P at the Mo(110)/Ru(0001) coincidence interface, one impurity atom per 1.05 nm², near-coincidence match of 15:16 surface cells, in-plane rotation 24.7°, misfit accommodated by straining the ruthenium 3% and 0.9% by RPBE (remark: the same calculation in r2SCAN missed its lab check; an idealized interface, with no sites tried inside the Ru) => solute-induced change in the work of separation per solute atom in the Rice-Wang model, solute on the Ru side after fracture (negative = embrittling) -1.17 eV
dissociation of adsorbed Ir(PF3) into adsorbed Ir and adsorbed PF3 on the mixed Al/Ir-terminated IrAl(110) surface by rev-vdW-DF2 (remark: this method puts whole depositions too far uphill) => surface reaction energy ΔE, each adsorbate in its own cell 0.05 eV
aqueous Si(CH2SiH3)(OH)2-CH2SiH3 + HF reaction (Si-C cleavage, SiC or SiCO cluster model), adduct-free direct alternative to the lowest reaction path identified, at 1 M etchant with 3 more explicit waters by LC-ωPBE-D3(BJ)/SMD//B3LYP-D4 (remark: this method missed its lab check; rough, as a constrained structure stands in for a saddle) => Gibbs energy of activation at 25 °C taken as the largest increase from the reactants or any preceding minimum 171.5 kJ mol⁻¹
Al-doped ferroelectric orthorhombic ZrO2 (Pca2_1, 12.5% of cation sites) with charge-compensating vacancies on 3.12% of the O sites and the dopants successively filling adjacent cation planes perpendicular to the a axis, Zr28Al4O62 periodic cell, no epitaxial constraint, relaxed lattice by r2SCAN+rVV10 (remark: not checked against measurements; the polar phase is strongly distorted) => a-axis length 5.219 Å, unit-cell parameter b 5.023 Å, cell length c 5.071 Å
V_W–Vac_Se defect complex in free-standing monolayer 2H-WSe2 by r2SCAN+rVV10 (remark: such values missed their lab check) => (-/2-) level relative to the valence band maximum 2.19 eV, (-/2-) level's depth below the conduction band minimum -0.48 eV, vacuum-referenced (-1/-2) charge transition level -3.16 eV
α-germanium telluride, Pd_Ge defect, at the chemical-potential limit giving the lowest formation energy, Δμ(Pd) = -0.95 eV, Δμ(Ge) = -0.02 eV (elemental references) by r2SCAN+rVV10 with HSE06 band edges (remark: not checked against measurements) => charge-state 0 formation energy (E_F at the VB maximum) 1.28 eV, charge-state -1 formation energy (E_F at the VB maximum) 1.35 eV
(110)-oriented TiO2/HfO2 superlattice in the rutile structure, period of 1 + 3 cation planes, relaxed to zero stress, space group Pm, axes a ≤ b referred to the ideal rutile cell by LDA (remark: the same calculation in PBEsol on the r2SCAN+rVV10 structure missed its lab check) => ion-clamped dielectric constant in the a direction 4.97, ε_∞ (E ∥ b) 4.97, ε_∞ along c 5.64
TaC [Fm-3m], Zn migration by the vacancy mechanism, on C's site, paired with a vacancy of C by r2SCAN (remark: not checked against measurements; activation energies built on it missed their lab check) => E_m (3D) 3.05 eV, highest saddle-point energy for solute jumps, relative to the most stable solute–vacancy pair 3.05 eV